According to PBEsol+SOC, tetragonal Ba1 La1 Mn1 O4 (I4mm, No. 107) has a net moment of 0.57 μB per atom.